## CsTlTiCl$_{5}$Br (space group Imm2)
r2SCAN results
remark: doubtful
average electron effective mass: 2.65 m_e

## B$_{7}$As$_{2}$Sb$_{5}$ (space group R3m)
HSE06 results
average electron effective mass: 0.29 m_e

## CsZnSbCl$_{6}$ (space group P312)
v2-sregTM results
average electron effective mass: 1.28 m_e

## Sr2Y2NaAgSe6 (space group Amm2)
r²SCAN+SOC results
average electron effective mass: 0.61 m_e

## YIn$_{2}$AlN$_{4}$ (space group I$\bar{4}$)
AM05 results
average electron effective mass: 0.27 m_e

## HfZrGe$_{2}$O$_{8}$ (space group I$\bar{4}$m2)
PBEsol results
average electron effective mass: 0.49 m_e

## Ca4AsPO (space group I4mm)
PBEsol results
average electron effective mass: 0.27 m_e

## GaPOSe2S (space group P1)
TASK results
average electron effective mass: 1.06 m_e

## AuAsO4 (space group I-4)
LDA results
average electron effective mass: 1.56 m_e

## LaBiIn$_{2}$O$_{6}$ (space group Imm2)
TASK results
average electron effective mass: 0.88 m_e

## KRhS$_{2}$ (space group R$\bar{3}$m)
r2SCAN results
remark: doubtful: the gap is so narrow that the bands may be inverted
average electron effective mass: 0.40 m_e

## BeHg2Te3 (space group Cmc21)
r2SCAN results
average electron effective mass: 0.07 m_e

## CdZn$_{3}$O$_{4}$ (space group Amm2)
PBEsol+D3(BJ) results
average electron effective mass: 0.11 m_e

## BaSr$_{2}$Pb$_{3}$Se$_{4}$S$_{2}$ (space group C2)
EV93 results
average electron effective mass: 0.31 m_e

## yttrium indium oxide (YInO$_{3}$) (space group R3c)
PBEsol results
average electron effective mass: 0.38 m_e

## magnesium titanate (MgTiO$_{3}$) (space group Cmcm)
LDA results
average electron effective mass: 1.05 m_e

## CdGe2O5 (space group C2/c)
optB88-vdW results
average electron effective mass: 0.24 m_e

## ZnInGaTe$_{2}$Se$_{2}$ (space group C2)
PBEsol results
average electron effective mass: 0.10 m_e

## Sn3Se2I2 (space group C2/m)
rVV10 results
average electron effective mass: 0.24 m_e

## SnBrI3 (space group P21)
LDA results
remark: doubtful
average electron effective mass: 0.48 m_e

## NaKSeS (space group P3m1)
PBEsol results
average electron effective mass: 0.23 m_e

## PbCdSnSe$_{3}$ (space group P3m1)
HSE06 results
average electron effective mass: 0.22 m_e

## CsRbThSnS$_{4}$ (space group P2/m)
PBEsol results
average electron effective mass: 0.70 m_e

## RbKNaAs (space group F$\bar{4}$3m)
PBEsol results
average electron effective mass: 0.08 m_e

## CsRbK$_{2}$S$_{2}$ (space group P4mm)
r2SCAN results
average electron effective mass: 0.33 m_e

## BeSiSb$_{2}$ (space group I$\bar{4}$2d)
PBEsol results
average electron effective mass: 0.29 m_e

## Ag2AsGaO4 (space group P-3m1)
r2SCAN results
average electron effective mass: 0.48 m_e

## barium zirconium sulfide (BaZrS$_{3}$) (space group C2/m)
HSE06 results
average electron effective mass: 0.35 m_e

## Al$_{4}$GeO$_{8}$ (space group C2/m)
r²SCAN+D3(BJ) results
average electron effective mass: 0.43 m_e

## Ba$_{2}$SiGeSe$_{6}$ (space group C2)
TM results
average electron effective mass: 0.46 m_e

## InGaSb2 (space group Cm)
HSE06 results
average electron effective mass: 0.02 m_e
expt.: Ga0.5In0.5Sb (alloy, F-43m): electron mass 0.058 m_e (polycrystal, 5.7e+18 carriers per cm³, 300 K, n-type)

## Lu2TeSeH2 (space group P-6m2), 1 + 1 superlattice
r2SCAN results
average electron effective mass: 0.24 m_e